According to r2SCAN+rVV10, the etch step *Ga + *AsH2 + HF(g) → *Ga-F + AsH3(g) (HF turning AsH2 into AsH3; once the site has reacted with 1 HF) on GaAs(110), with one OH on each top Ga and one H on each top As (1.35 nm² surface cell) (remark: a surface atom is also pulled from its site; the surface is metastable, as it has a lower form) has a d_Ga-F (new bond, product) of 1.81 angstrom.